Sc2TaNbO8 (space group I-4), -3% biaxial strain in the (001) plane, other dimensions held by r2SCAN+D3(BJ)-ATM => hole mass (harmonic mean over directions) 1.573 m_e
GaCl2 (space group Pnna), -1.5% biaxial strain in the (001) plane by DFT-PBE (remark: doubtful) => hole mass (harmonic mean over directions) 2.511 m_e
WMoS2Se2 (space group Cm), +1.2% uniaxial strain along [001] by PBE+D3(BJ) => hole mass (harmonic mean over directions) 0.736 m_e, energy relative to the unstrained cell 1.527 meV/atom, uniaxial stress, positive in tension 2.315 GPa
Sn3GeO4 (space group P2_1), -3% biaxial strain in the (010) plane, other dimensions held by rev-vdW-DF2 => hole mass (harmonic mean over directions) 1.098 m_e, energy relative to the unstrained cell 10.26 meV/atom, mean in-plane stress, positive in tension -2.890 GPa
Sn2ZrGeS4Se4 (space group C2) by SCAN => hole mass (harmonic mean over directions) 1.219 m_e
Cd5HgS3Se3 (space group Cm), +1% biaxial strain in the (001) plane by DFT-PBEsol => hole mass (harmonic mean over directions) 0.157 m_e, energy relative to the unstrained cell 0.899 meV/atom, mean in-plane stress, positive in tension 0.624 GPa
CdMg2ZnO4 (space group Pm), +1.12% shear strain between [010] and [001] by DFT-PBEsol => hole mass (harmonic mean over directions) 1.025 m_e, energy relative to the unstrained cell 0.168 meV/atom, shear stress 0.374 GPa
MgHgZnTe3 (space group C222) by DFT-PBE => hole mass (harmonic mean over directions) 0.191 m_e
pyrite-type MgTe2 (space group Pa-3), -1.5% biaxial strain in the (111) plane by DFT (LDA) => hole mass (harmonic mean over directions) 0.479 m_e
GeSi2N4 (space group P21/m), +3% biaxial strain in the (001) plane, other dimensions held by DFT-PBEsol => hole mass (harmonic mean over directions) 1.084 m_e, mean in-plane stress, positive in tension 13.99 GPa
Al3BP4 (space group R3m) by DFT (LDA) => hole mass (harmonic mean over directions) 0.342 m_e
Mg3Zn2O5 (space group R-3m), -4.5% biaxial strain in the (0001) plane, other dimensions held by DFT (LDA) => hole mass (harmonic mean over directions) 1.122 m_e
NaO3Cl (space group P21/m) by DFT-PBEsol (remark: doubtful) => hole mass (harmonic mean over directions) 2.887 m_e
thenardite (Na2SO4) by DFT (r2SCAN) (remark: doubtful) => hole mass (harmonic mean over directions) 4.147 m_e
GeSi9 (space group Cm), -1% uniaxial strain along [010] by GFN1-xTB (tight binding) => hole mass (harmonic mean over directions) 0.285 m_e, energy relative to the unstrained cell 0.850 meV/atom, uniaxial stress, positive in tension -1.230 GPa
tetragonal perovskite BaTiO3 by DFT (LDA) (remark: doubtful) => hole mass (harmonic mean over directions) 1.159 m_e